Simulation summary

| formula | symmetry | system | method | remark | E_surf [J/m²] | expt. |
|---|---|---|---|---|---|---|
| rhombohedral Bi | R-3m | (10-11) surface, 7.5 Å film | optB86b-vdW | doubtful: it includes the strain energy of another functional's geometry | 0.44 | Bi (phase not stated): mean surface energy 0.55 J/m² (523 K) |
| Al4Ti(001) surface | Immm | d_slab = 14.0 Å | EAM (force field) | - | 0.96 | - |
| Al7Ga(11-20) surface | R-3m | d_slab = 5.5 Å | LDA | - | 1.04 | - |
| Mo2W(010) surface | Fmmm | d_slab = 4.4 Å | SevenNet-l3i5 (machine-learned potential) | - | 2.57 | - |
| S-phase Al2CuMg(001) surface | - | d_slab = 10.7 Å | PBEsol | - | 1.56 | - |
| NaCl-type calcium sulfide(001) surface | - | d_slab = 8.5 Å | AM05 | - | 0.42 | - |
| SnTiSr2O6(100) surface | I4/m | d_slab = 5.6 Å | PBE | doubtful: it includes the strain energy of another functional's geometry | 0.82 | - |
| Mg2Ge3O8 | C2/m | (100) surface, 4.9 Å film | rigid-ion Morse (force field) | - | 0.95 | - |
| lithium zinc phosphide (LiZnP) | F-43m | (110)-oriented surface, d_slab = 18.3 Å | WC | - | 0.78 | - |
| SnHfO4(010) surface | P21/m | d_slab = 3.4 Å | PBE | doubtful: it includes the strain energy of another functional's geometry | 0.90 | - |
| AgCoSb2(10-10) surface | P-3m1 | d_slab = 10.4 Å | SevenNet-0 (machine-learned potential) | - | 0.55 | - |
| GaAl3N3P | P3m1 | (11-20) surface, 8.3 Å film | PET-OMAD-S (machine-learned potential) | - | 1.06 | - |